With GGA-PBEsol, we obtain for InB3As2Sb2 in C2 a formation energy of 0.3 eV/atom.